First-principles data

* rhombohedral MgInBr3 (magnesium indium bromide) in R-3, rhombohedral: optB86b-vdW enthalpy of formation -1.15 eV/atom
* hexagonal KZnSb (potassium zinc antimonide) in P6_3/mmc, hexagonal: DFT (r2SCAN) highest zone-centre vibrational wavenumber excluding the longitudinal-optical (LO) shift 208 cm⁻¹, frequency ω of the phonon with the highest Raman intensity 208 cm⁻¹, absolute Raman efficiency of the dominant line at wavenumbers greater than 50 cm⁻¹ 7908.7 10⁻⁹ per cm and steradian, differential Raman cross-section per unit volume summed over all non-LO lines above 50 cm⁻¹ 7908.7 10⁻⁹ per cm and steradian, area of the dominant Raman line normalised to that of the whole spectrum 100 %
* monoclinic ScTaS4 (scandium tantalum sulfide) in P2, monoclinic: r²SCAN+rVV10 mean atomic volume 21.3 Å^3/atom
* orthorhombic ordered In0.5Ga0.5S in Pmn2_1, orthorhombic: r²SCAN, of the electrons alone, at long wavelengths optical anisotropy Δn 0.442, RI 2.840
* Zr6IrBi2 in P-62m: DFT (r2SCAN) enthalpy of formation -0.58 eV/atom
* rhombohedral K2NaCu3P2 (potassium sodium copper phosphide) in R-3m, rhombohedral: DFT (r2SCAN) m*e along the lightest axis 0.40 m_e, heaviest principal electron mass 0.63 m_e, electron effective mass for density of states calculations 1.15 m_e, energy separation to the next conduction band at the CBM 1.74 eV, smallest splitting between the lowest and next conduction bands near the conduction band minimum 1.61 eV, hole effective mass in the lightest direction 1.10 m_e
* orthorhombic MgNiGe (magnesium nickel germanide) in Pnma, orthorhombic: DFT (r2SCAN) enthalpy of formation -0.36 eV/atom
* orthorhombic NaSbBr4 in Pnna, orthorhombic: hybrid DFT (HSE06) calculated energy gap 3.28 eV
* trigonal Cd5K34SiO24 in P31m, trigonal: r²SCAN with independent particles and HSE06's gap, where absorption reaches 1 per μm (remark: by direct transitions alone, 0.02 eV above the indirect gap) optical absorption edge taken at α = 1 μm⁻¹ 2.88 eV
* anti-Ruddlesden–Popper Bi2Ca4O: DFT (r2SCAN) r2SCAN high-frequency relative permittivity 8.69
* trigonal PtTl2As2S6 in P-3, trigonal: DFT (r2SCAN) electron effective mass m* 0.74 m_e
* trigonal CaTi2N3 (calcium titanium nitride) in P-3m1, trigonal: DFT (r2SCAN) enthalpy of formation -1.73 eV/atom
* Ba3In2O6 in I4/mmm, temperature: 300: Boltzmann equation in PET-MAD, on a structure that the potential relaxed and DFT didn't average lattice thermal conductivity at 300 K from the Boltzmann transport equation with a machine-learned potential 2.65 W/mK, phonon thermal conductivity in the direction of highest conductivity at 300 K from Boltzmann transport calculations with an ML potential 2.99 W/mK, lattice thermal conductivity along the least conductive direction at 300 K (BTE, machine-learned potential) 1.99 W/mK, max-to-min anisotropy ratio of the phonon thermal conductivity at 300 K from BTE calculations with a machine-learned force field 1.50, κL,avg (300 K, isotopically pure, BTE, MLIP) 2.66 W/mK, average phonon linewidth as a percentage of frequency at 300 K from a BTE calculation with a machine learning potential (MLP) 4.1 %
* cubic perovskite TaSrO3: DFT-PBE density ρ 7.85 g/cc, ΔE vs. competing phases 70 meV/atom, E_coh 6.67 eV/atom, DOS at EF 0.23 per eV per atom
* tetragonal AgIF4 in I4/mcm, tetragonal: r²SCAN+D4 enthalpy of formation -1.35 eV/atom
* orthorhombic K2PtSe2 (potassium platinum selenide) in Immm, orthorhombic: hybrid DFT (HSE06) calculated direct band gap 2.63 eV